| crystal | space group | case | method | remark | result |
|---|---|---|---|---|---|
| Ga2Te3 | I41md | -0.75% biaxial strain in the (001) plane | PBEsol | doubtful | ε_∞ (isotropic average) 8.469; n_∞ (orientational average) 2.910 |
| monoclinic Fe9Ge | C2/m | external pressure of 5 GPa | r²SCAN | - | D(E) averaged from about 0.2 eV below to about 0.2 eV above E_F 0.412 states/eV per atom; degree of spin polarisation around E_F -10.22 %; maximum local spin moment 2.689 Bohr magnetons |
| ilmenite-type zinc metatitanate | - | (0001) in-plane biaxial strain of +1.2% | SG4 | without LO-TO splitting | ω_max(Γ) 669 cm^-1 |
| trigonal Hf2PtS6 | P-3m1 | uniaxial strain ∥ [11-20]: +2% | r²SCAN+D3(BJ) | without LO-TO splitting | ω_max(Γ) 337 cm^-1 |
| HfNiGe2 | P4/nmm | - | r²SCAN | - | volume 15.8 Å3/atom |
| monoclinic SnSi5 | C2/m | - | PBEsol | - | v_t (polycrystal) 3.971 km/s; Debye temperature from elastic wave velocities 467.0 K |
| tetragonal Cu2Sn | P4/nmm | - | PBEsol | - | intrinsic resistivity at 300 K 6.0 μΩ·cm |
| monoclinic carbon dioxide | C2 | - | HSE06 | - | calculated minimum direct band gap 10.11 eV |
| trigonal RbCdLaF6 | P312 | - | r²SCAN+D3(BJ)-ATM | doubtful: it includes the strain energy of another functional's geometry | formation energy per atom -3.37 eV per atom |
| cubic ordered Mg0.25Cd0.75Te | P-43m | - | PBEsol | - | volume 34.0 Å3/atom |
| monoclinic In3GaP2Sb2 | Cm | - | LDA | - | formation energy per atom -0.14 eV per atom |
| tetragonal ZrCoNiSi2 | I-4m2 | - | r²SCAN | - | magnetization M 0.26 μB/atom |
| monoclinic In3GaBNP4 | Cm | - | r²SCAN | - | volume 19.2 Å3/atom |
| monoclinic ScSb2Se2S2Br | C2/m | uniaxial strain ∥ [010]: +2% | rVV10 | - | volume 25.9 Å3/atom |
| orthorhombic ZnThN2 | Pmmn | - | revTPSS | doubtful: it includes the strain energy of another functional's geometry | formation energy per atom -0.84 eV per atom |
| β-strontium cyanamide | R-3m | [11-20]–[0001] shear strain: +3.6% | MN12-SX | - | calculated band gap E_g 3.60 eV |
| monoclinic InGa3N3As | Cm | - | r²SCAN | - | D(E) averaged from about 0.2 eV below to about 0.2 eV above E_F 0.045 states/eV per atom |
| hexagonal YFI2 | P63/mmc | (11-20) in-plane biaxial strain of +1.5% | r²SCAN+D3(BJ) | - | volume 28.8 Å3/atom |
| cubic copper(I) tetracyanoborate | P-43m | uniaxial strain ∥ [001]: -3% | optB88-vdW | - | calculated minimum direct band gap 3.426 eV |
| tetragonal RuPtCoNi5 | P4/mmm | - | WC | - | D(E) averaged from about 0.2 eV below to about 0.2 eV above E_F 1.573 states/eV per atom; degree of spin polarisation around E_F -13.98 %; maximum local spin moment 1.792 Bohr magnetons |
| orthorhombic Cd2HgSeS2 | Imm2 | - | r²SCAN | - | highest zone-center phonon frequency of the computed cell 277.8 cm^-1 |
| orthorhombic V3In | Cmmm | - | HSE12s | doubtful: the cell is unstable against strain in DFT | incompressibility 155 GPa |
| Ta2Ge | I4/mcm | - | r²SCAN | - | formation energy per atom -0.33 eV per atom |
| cubic MgTiCuZn | F-43m | (110) in-plane biaxial strain of +1% | LDA | - | calculated band gap E_g 0.00 eV |
| monoclinic YScGe2O7 | C2 | - | PBEsol | - | VRH shear modulus G 39.32 GPa; E_VRH 107.2 GPa; ν_H 0.364; longitudinal sound velocity v_l (polycrystalline) 6.363 km/s; v_t (polycrystal) 2.946 km/s |
| orthorhombic ZrSe5 | Cmcm | uniaxial strain ∥ [001]: -2.4% | PET-OMAD-S+D3(BJ) (machine-learned potential) | - | volume 23.2 Å3/atom |
| HfTiAl4 | F-43m | - | PBEsol | - | D(E) averaged from about 0.2 eV below to about 0.2 eV above E_F 0.392 states/eV per atom; VRH shear modulus G 97.90 GPa; E_VRH 231.3 GPa; elastic constant C11 259.8 GPa; elastic constant C12 51.54 GPa; elastic constant C44 93.96 GPa |
| orthorhombic MnGa | Cmcm | [100]–[010] shear strain: +1.2% | r²SCAN+rVV10 | - | D(E) averaged from about 0.2 eV below to about 0.2 eV above E_F 0.532 states/eV per atom; average electron speed at the Fermi level 5.195 10⁵ m/s; degree of spin polarisation around E_F -45.99 %; maximum local spin moment 3.514 Bohr magnetons; strain energy 0.239 meV/atom; shearing stress 0.439 GPa |
| orthorhombic Mg6ZnAl | Amm2 | - | r²SCAN+rVV10 | - | calculated band gap E_g 0.00 eV |
| monoclinic ordered CdBr0.5Cl2.5 | C2 | - | PBEsol | - | ε_∞ (isotropic average) 2.980; n_∞ (orientational average) 1.726 |
| rhombohedral ordered Zn0.5Mg0.5 | R-3m | - | PBEsol | doubtful | average electron speed at the Fermi level 8.727 10⁵ m/s |
| Sr2Pb3GeSb3As | Cm | - | MACE-MPA-0 (machine-learned potential) | - | formation energy per atom -0.39 eV per atom |